{"formula": "thortveitite-type calcium pyroarsenate", "sg": "C2/m, #12", "xc": "r2SCAN meta-GGA", "energy of formation [eV/atom]": -2.3}